Computed values

rhombohedral bismuth(III) telluride [R-3m], sulfur-on-tellurium substitution (S_Te), Wyckoff position 6c, coordinated by 3 Bi and 2 Te at 3.36 Å on average by DD-RSH-CAM => distance from the S atom to its nearest neighbour, Bi (charge 0) 2.76 Å, displacement of the S atom from the lattice site (charge 0) 0.48 Å